S on O's site near the interface of amorphous HfO2 on monolayer WS2, 3.0 Å into the amorphous HfO2 from interface 1, at a site bonded to 3 Hf / r2SCAN+rVV10 (remark: one site in one model; includes a wider rearrangement of the stack; not converged with the cell's size; the same calculation in HSE06 missed its lab check) / (+4/0) charge transition level above the VBM of monolayer WS$_{2}$ 0.62 eV